{"formula": "L12 Pt₃Cr", "sg": "Pm3̄m", "case": "(110) biaxial strain, ε = +2.25%", "xc": "DFT-r2SCAN", "remark": "without LO-TO splitting", "highest zone-center phonon frequency [cm-1]": 207}
{"formula": "Al₃GaN₃As", "sg": "P3m1", "xc": "DFT-PBEsol", "remark": "without LO-TO splitting", "highest zone-center phonon frequency [cm-1]": 702}